DFT results

* GeSiO4 (P3121): DFT (r2SCAN) average Bader charge of Ge 2.61 e, average Bader charge of Si 3.35 e, average Bader charge of O -1.49 e
* RbNa2Ge2Br7 (Imm2): DFT (r2SCAN) r2SCAN band gap without spin-orbit coupling 1.51 eV